{"formula": "Sr2La2O5", "sg": "Cmcm", "xc": "r²SCAN", "low-frequency dielectric constant": 22.4}
{"formula": "orthorhombic bismuth tantalate", "xc": "r²SCAN", "low-frequency dielectric constant": 57.5, "measured": "BiTaO4 (phase not stated): static permittivity = 43.5 (ceramic, at microwave frequency)"}